First-principles data

Mg2Hg2ZnTe5 in I-4m2, #119 by MACE-MPA-0 (machine-learned potential) (remark: without LO-TO splitting) → maximum zone-center phonon frequency (no LO-TO splitting) 248 1/cm
U2Ta in P6/mmm by r2SCAN meta-GGA (remark: without LO-TO splitting) → maximum zone-center phonon frequency (no LO-TO splitting) 151 1/cm
Pt2RhCo4Ni in P4/mmm, #123 by DFT (PBEsol) (remark: without LO-TO splitting) → maximum zone-center phonon frequency (no LO-TO splitting) 264 1/cm
CaPdAu in Imma, #74 by DFT (PBEsol) (remark: without LO-TO splitting) → maximum zone-center phonon frequency (no LO-TO splitting) 232 1/cm
CoPd3Pt3 in R3m, #160 by SevenNet-0 (machine-learned potential) (remark: without LO-TO splitting) → maximum zone-center phonon frequency (no LO-TO splitting) 230 1/cm
C48H20Cl4 in P-1, #2 by rVV10 (remark: without LO-TO splitting) → maximum zone-center phonon frequency (no LO-TO splitting) 3178 1/cm
Ca2CoPtN in P4/mmm, #123 by HSE06 hybrid DFT (remark: without LO-TO splitting) → maximum zone-center phonon frequency (no LO-TO splitting) 892 1/cm
Sr4Se3 in R-3m by DFT (PBEsol) (remark: without LO-TO splitting) → maximum zone-center phonon frequency (no LO-TO splitting) 168 1/cm
Fe3Pd in P2/m by BEEF-vdW (remark: without LO-TO splitting) → maximum zone-center phonon frequency (no LO-TO splitting) 262 1/cm
InGaAl8As4P6 in Pm, #6 by PET-MAD-S 1.6 (machine-learned potential) (remark: without LO-TO splitting) → maximum zone-center phonon frequency (no LO-TO splitting) 457 1/cm
ZrSHCl in R3m, #160 by rev-vdW-DF2 (remark: without LO-TO splitting) → maximum zone-center phonon frequency (no LO-TO splitting) 1368 1/cm
Cs2NiTeO6 in P-3m1, #164 by PET-OMAD-S (machine-learned potential) (remark: without LO-TO splitting) → maximum zone-center phonon frequency (no LO-TO splitting) 702 1/cm
TaNiAgAl in F-43m by MACE-MPA-0 (machine-learned potential) (remark: without LO-TO splitting) → maximum zone-center phonon frequency (no LO-TO splitting) 248 1/cm
Sr3Ga3Si2SbO14 in P321, #150 by SevenNet-0 (machine-learned potential) (remark: without LO-TO splitting) → maximum zone-center phonon frequency (no LO-TO splitting) 959 1/cm
Ti3S in P6322, #182 by SevenNet-0 (machine-learned potential) (remark: doubtful: it relaxed to a cell whose proportions differ from the given one's by over 8%; without LO-TO splitting) → maximum zone-center phonon frequency (no LO-TO splitting) 383 1/cm
Co2NiCu in P4mm, #99 by PET-OMat-S (machine-learned potential) (remark: without LO-TO splitting) → maximum zone-center phonon frequency (no LO-TO splitting) 272 1/cm